With rVV10, we obtain for As-site Sn in AsOF in #33 (1 of 8 replaced) a net spin moment of the cell of 1 μB and a largest spin moment on one atom of 0.169 μB.